1. ordered Sc0.6Al0.4N [I4/mmm, tetragonal]: PET-OMAD-S (machine-learned potential) C44 180.7 GPa, VRH Poisson's ratio 0.185, longitudinal sound velocity vl (polycrystalline) 10.14 km/s, transverse acoustic velocity vT in polycrystalline form 6.305 km/s, θD from the mean sound velocity 955.2 K